Calculated properties

We ran PET-MAD-S 1.6 (machine-learned potential) on Cs2AgInClF5 (I4mm, #107) and found that its G_H is 13.79 GPa, its Hill Young's modulus E_H is 36.43 GPa, its largest normal-mode wavenumber at the simulation cell's Brillouin-zone center is 477.4 cm^-1, its energy relative to the composition-weighted average of Cs2AgInCl6 and Cs2AgInF6 in their Fm-3m forms is 33.56 meV atom⁻¹, its Poisson's ratio (Hill) is 0.321 and its polycrystalline longitudinal elastic wave velocity v_l is 3.249 km s⁻¹.
When Mn substituting for V in Ti3V2Si3 (P63/mcm) (1 in 8) is calculated with PET-OMat-S (machine-learned potential), the substitutional energy is 0.26 eV.
We ran MACE-MPA-0 (machine-learned potential) on Sn3Ge3Se2STe3 (Cm, #8) and found that its ΔE_f is -0.26 eV/atom.
We ran PBE+D3(BJ) on HfSSe (P3m1, #156) and found that its average volume per atom is 22.9 Å3/atom.
We ran r2SCAN on a (010) film of CrMnAs2 (about 12 Å thick (on the ordered crystal's own axes), with Fe for the outermost Cr) and found that its total magnetic moment per atom is 1.19 μB per atom.
We ran PBEsol+SOC on the (11-20) face of TaNbC2 (P-6m2, #187) (slab thickness = 5.5 Å) (remark: doubtful) and found that its DOS near E_F (about ±0.2 eV) is 0.267 states/eV per atom.
When the neutral B vacancy (site 4 of 5) in Al3B5N8 (Cm, #8) (periodic cell with 32 atoms) is calculated with LDA (remark: doubtful: the moment doesn't fit the electron count, so bands are partly filled on this k-mesh), the cell spin magnetic moment is 1.248 μ_B and the largest single-site spin moment (m_max) is 0.181 μ_B.
We ran LDA on a 2D slab of platinum dioxide (P63mc, #186) (2-layer) and found that its EA is 5.89 eV.